DFT results

PBE+D3(BJ) gives a neutral Ta monovacancy in hexagonal tantalum tungsten sulfide (TaWS<sub>4</sub>) in P-6m2, No. 187 (24-site supercell) an average outward displacement of the defect's nearest neighbors of 0.022 Å and a maximum host-atom displacement of 0.070 Å. PBE gives a neutral Si monovacancy (next to 4 Ge) in trigonal GeSi<sub>2</sub>C<sub>2</sub>Sn in P3m1, No. 156 (36-site supercell) a mean density of states in a window of roughly ±0.4 eV centred on E<sub>F</sub> of 0.115 states/eV per atom. PET-OMat-S (machine-learned potential) predicts that N substituting for C (site 2 of 6) in TiSiC2 in P3m1 (1 in 24) has an energy of substitution of -3.08 eV. r²SCAN predicts that FeGa in Pm-3m has a ΔE<sub>f</sub> of 0.09 eV per atom. PET-OMat-S (machine-learned potential) predicts that a neutral Al monovacancy (next to 3 As and 1 P) in trigonal Al<sub>3</sub>AsP<sub>2</sub> in P3m1, No. 156 (vs. pure elements, 24 atoms/cell) has a formation energy E<sub>f</sub> of 3.99 eV. PBE gives the (110) face of tetragonal indium lead telluride (InPb<sub>4</sub>Te<sub>5</sub>) in I4/mmm, No. 139 (6.4 Å slab) (remark: doubtful: it includes the strain energy of another functional's geometry) a surface energy of 0.12 J m⁻². LDA gives rutile stannic oxide(001) surface in P4<sub>2</sub>/mnm, No. 136 (8.0 Å slab) an electron affinity (EA) of 6.20 eV. In the lab, SnO2 (P42/mnm) shows an electron affinity of 4.8 eV. HSE06@PBE gives hexagonal Ca<sub>3</sub>SSe<sub>2</sub>(11-20) surface in P-6m2, No. 187 (8.2 Å slab) a calculated E<sub>g</sub> of 3.27 eV. rSCAN predicts that CsRbSb4S8 in No. 1 (remark: doubtful: it includes the strain energy of another functional's geometry) has a mixing energy relative to CsSb<sub>2</sub>S<sub>4</sub> and RbSb<sub>2</sub>S<sub>4</sub> in the P-1 structure of 1.467 meV atom⁻¹. PBEsol gives tetragonal copper(II) oxide(101) surface in P4<sub>2</sub>/mmc, No. 131 (5.0 Å slab) a mean density of states in a window of roughly ±0.2 eV centred on E<sub>F</sub> of 0.664 states/eV per atom. PBE gives a neutral Zn monovacancy in orthorhombic magnesium zinc oxide (Mg<sub>2</sub>ZnO<sub>3</sub>) in Immm, No. 71 (30-site supercell) an average outward displacement of the defect's nearest neighbors of 0.117 Å and a maximum host-atom displacement of 0.153 Å. PET-OMat-S+D3(BJ) (machine-learned potential) predicts that RbAuI3 in C2/m has a ΔE<sub>f</sub> of -0.92 eV per atom. r2SCAN+rVV10 predicts that a 2D slab of monoclinic chromium dibromide in C2/m, No. 12 (thickness of 2 layers) (remark: not the ground state) has an ionization potential of 5.26 eV. PBEsol predicts that orthorhombic hafnium zirconium titanium nitride (HfZr<sub>2</sub>Ti<sub>2</sub>N<sub>5</sub>) in Immm, No. 71 has a theoretical density of 8.093 g/cm3, an avg. NN distance r<sub>NN</sub> of 2.183 Å, an a-axis lattice constant of 3.120 Å, a b of 4.426 Å, a c-axis length of 15.65 Å and an average distance from Zr to its 6 nearest neighbors of 2.241 Å. r²SCAN gives monoclinic gallium aluminum antimonide (GaAlSb<sub>2</sub>) in Cm, No. 8 (remark: doubtful: the cells may differ in a second way, such as a distortion that only some of them made, so their differences needn't come from the stated change) an atomic volume of 23.0 A^3/atom. PBE0@PBE predicts that rock-salt thallous bromide(001) surface (6.8 Å slab) has a calculated E<sub>g</sub>^dir of 4.604 eV. As measured, bulk TlBr (CsCl structure, Pm-3m) has a smallest direct gap of 3.02 eV (4.2 K, X6+ to X6-).